First-principles data

## complex of one oxygen vacancy and 2 hydrogen atoms near the a-Al₂O₃/a-InGa₃Zn₂O₈ interface, d_int = 0.8 Å (in a-InGa₃Zn₂O₈, from interface #2)
HISS results
remark: one site in one model; the glass itself may hold the carrier; the passivant doesn't stay bonded at the defect; an unsure charge correction; the same calculation in HSE06 missed its lab check
+4/+2 trap level above the valence band edge of amorphous InGa₃Zn₂O₈: 3.60 eV

## O-vacancy defect near the interface of an amorphous HfO₂ film on amorphous InGa₃Zn₂O₈, 4.4 Å from interface 1 in a-HfO₂, coordinated by 3 Hf
HSE06 results
remark: one site in one model; one charge is only metastable; the defect moves or rebonds away from this site; a lower structure may be missing; this method missed its lab check
+2/+1 trap level above the valence band edge of amorphous InGa₃Zn₂O₈: 5.81 eV
trap depth below the conduction band of amorphous InGa₃Zn₂O₈, +2/+1 transition: -2.95 eV
+2/+1 trap level above the valence band edge of amorphous HfO₂: 5.28 eV
trap depth below the conduction band of amorphous HfO₂, +2/+1 transition: 0.28 eV
+2/0 trap level above the valence band edge of amorphous InGa₃Zn₂O₈: 5.15 eV
trap depth below the conduction band of amorphous InGa₃Zn₂O₈, +2/0 transition: -2.29 eV